First-principles data

PBEsol predicts that La1 O2 S1 Sc1 (space group #99) (remark: without LO-TO splitting) has a highest phonon wavenumber at q = 0 (without LO–TO splitting) of 491 1/cm.